{"formula": "tetragonal Co2MnPd2", "sg": "No. 107", "xc": "PBEsol", "computed band-gap energy [eV]": 0.00}
{"formula": "rhombohedral BaLaNO", "sg": "No. 160", "xc": "HSE06", "computed band-gap energy [eV]": 1.94}